First-principles data

Calculations on GaVCGe in R3m, no. 160 with PBE yield an electronic density of states near the Fermi level (within about 0.2 eV) of 0.621 states/eV per atom and a mean Fermi velocity ⟨vF⟩ of 4.056 10⁵ m/s.
Calculations on Nb in Im-3m with PBE yield an electronic density of states near the Fermi level (within about 0.2 eV) of 1.556 states/eV per atom and a mean Fermi velocity ⟨vF⟩ of 5.490 10⁵ m/s.
Calculations on GaGe2SbTe5 in P3m1, no. 156 (biaxially strained by -1.5% in the (0001) plane) with rVV10 yield an electronic density of states near the Fermi level (within about 0.2 eV) of 0.379 states/eV per atom, a strain energy per atom of 2.866 meV atom⁻¹ and a ⟨σ∥⟩ (tension positive) of -0.947 GPa.
Calculations on TlGaBi2 in P3m1, no. 156 (constrained to the InGaBi2 lattice) with SCAN yield an electronic density of states near the Fermi level (within about 0.2 eV) of 0.185 states/eV per atom.
Calculations on AlB2-type ScB2 in P6/mmm, no. 191 (3 GPa) with LDA yield an electronic density of states near the Fermi level (within about 0.2 eV) of 0.299 states/eV per atom and a mean Fermi velocity ⟨vF⟩ of 6.108 10⁵ m/s.
Calculations on antiperovskite Co3SnC in Pm-3m (+2.4% biaxial strain in the (001) plane, other dimensions held) with PBE yield an electronic density of states near the Fermi level (within about 0.2 eV) of 0.762 states/eV per atom, a degree of spin polarisation around EF of -29.00 %, a maximum atom-resolved spin moment of 0.737 μ_B, a strain energy per atom of 17.91 meV atom⁻¹ and a ⟨σ∥⟩ (tension positive) of 10.08 GPa.
Calculations on Hf2ZrMoN4 in P3m1, no. 156 (uniaxially strained by +0.8% along [11-20]) with PBEsol yield an electronic density of states near the Fermi level (within about 0.2 eV) of 0.391 states/eV per atom, a strain energy per atom of 0.638 meV atom⁻¹ and a σ_uniaxial (tensile > 0) of 2.720 GPa.
With r2SCAN, we obtain for Ge7C in Amm2, no. 38 an electronic density of states near the Fermi level (within about 0.2 eV) of 0.097 states/eV per atom.
Calculations on Ag3Zn in R-3m with PBEsol yield an electronic density of states near the Fermi level (within about 0.2 eV) of 0.251 states/eV per atom, a mean Fermi velocity ⟨vF⟩ of 11.96 10⁵ m/s, a polycrystalline shear modulus in the Voigt-Reuss-Hill approximation of 34.57 GPa, a VRH Young's modulus of 94.32 GPa, a second-order elastic constant C11 of 180.0 GPa and a second-order elastic constant C12 of 89.39 GPa.
Calculations on LaIr5 in P6/mmm with PW91 yield an electronic density of states near the Fermi level (within about 0.2 eV) of 1.317 states/eV per atom.
With PBEsol, we obtain for Sr2ScReO6 in Fm-3m, no. 225 (biaxially strained by +0.75% in the (001) plane) an electronic density of states near the Fermi level (within about 0.2 eV) of 0.426 states/eV per atom, a strain energy per atom of 1.495 meV atom⁻¹ and a ⟨σ∥⟩ (tension positive) of 2.745 GPa.
Calculations on PbCuO2 in P4/nmm, no. 129 with LDA yield an electronic density of states near the Fermi level (within about 0.2 eV) of 0.260 states/eV per atom.